DFT results

According to r2SCAN+rVV10 on r2SCAN geometries, one impact of a neutral 35 eV Ar atom on bare monoclinic HfO2(-111) slab (incident along the normal, aimed at a point 0.1 Å from the middle of the widest gap between the top atoms, on a line that passes 0.30 Å from O 2.0 Å below the top and 1.78 Å from Hf 1.5 Å below the top, slab at 0 K, at the moment of the greatest force on the projectile) (remark: not checked against measurements; one trajectory, not a mean) has a system potential energy measured from that of the unperturbed target and the free projectile of 17.16 eV.
At the r2SCAN+rVV10 level, a surface O atom (bonded to Si, and to Ru of the adsorbate; accepting an H bond from O; 0.4 Å below the adsorbate-free surface's top heavy atom) beside the adsorbed product of the step O-H* + RuCpEt(CO)2 → O-Ru(C5H5)(CO)2* + C2H6 on α-cristobalite SiO2(101) with 4.9 single silanols per nm² (coverage 0.61 per nm²) (remark: the product may have lower forms) shows an O-Si bond distance of 1.60 Å, a r(O_surf–Ru_ads) of 2.08 Å and a H···acceptor distance of the hydrogen bond accepted from O of 2.03 Å.
According to transition-state theory on rev-vdW-DF2//r2SCAN+rVV10, the reaction O-H* + Ru(PhEt)(Et-chd) → O-Ru(PhEt)(Et-chd·H)* (Ru(PhEt)(Et-chd) = (1-ethyl-1,4-cyclohexadiene)(ethylbenzene)ruthenium) on Cu2O(100) with 5.6 bridging OH per nm² (a model of copper's native oxide) (1.43 nm² cell, gas at 10 Pa) (remark: this method missed its lab check on sticking probabilities; a lower path may exist; crowded by its periodic images; the product can fall back, so it assumes a further step that takes 1 s) has a log10 of the site-normalised net rate (s⁻¹) at 150 °C, parallel reactions not considered of -15.6, a log10 of the site-normalised net rate (s⁻¹) at 250 °C, parallel reactions not considered of -15.7, a log10 of the site-normalised net rate (s⁻¹) at 350 °C, parallel reactions not considered of -15.7 and a log10 of the site-normalised net rate (s⁻¹) at 450 °C, parallel reactions not considered of -15.7.
At the RPBE//rev-vdW-DF2 level, atomic H adsorbed on Ru(0001) precovered with 2.9 tmm per nm² (1.02 nm² cell, tmm: trimethylenemethane) (remark: the same calculation in rev-vdW-DF2 missed its lab check on clean surfaces) shows a formation energy w.r.t. H2 gas of -0.19 eV and a coverage-induced change in adsorption energy from the clean surface (positive if weaker) of 0.28 eV.